First-principles data

With HSE06, we obtain for the F$_\text{i}$-Mg$_\text{In}$ associate in cubic In$_{2}$O$_{3}$ (charge -1, spin 1/2, on the In site with 6 O at a mean 2.18 Å, about C1 symmetry, nucleus: In with 5 O at 2.12 to 2.20 Å and 1 F at 2.13 Å, 3.11 Å from the atom with the most spin) (remark: a lower, rearranged state exists; the isotropic part lacks core polarization) a principal ¹¹⁵In hyperfine value (smallest in size) of -15.4 MHz, a principal ¹¹⁵In hyperfine value (middle in size) of -15.8 MHz and a principal ¹¹⁵In hyperfine value (largest in size) of -16.3 MHz.